Computed values

When the reaction Hf(NMe2)4 → Hf(NMe2)3* + NMe2* (Hf(NMe2)4 = tetrakis(dimethylamido)hafnium) on amorphous InGaZnO4 with 6.9 OH/nm² (1.16 nm² cell) is calculated with r2SCAN+rVV10 (remark: not checked against measurements; one patch of a glass that a learned potential made; the slab has a lower form), the reaction energy (from the separated reactants to the adsorbed products) is -1.89 eV.